First-principles data

At the DD-PBE0 on HSE06 geometries level, Ti on Hf's site next to Zr on Hf's site in HfO2 (Pca21) (charge +1, spin 1/2, about C1 symmetry) (remark: a lower, rearranged state exists; the electron may be partly the host's own) shows a net spin on all the Hf atoms of -0.02 electrons, a net spin on all the O atoms of 1.05 electrons, a net spin on all the Ti atoms of -0.04 electrons and a net spin on all the Zr atoms of 0.00 electrons.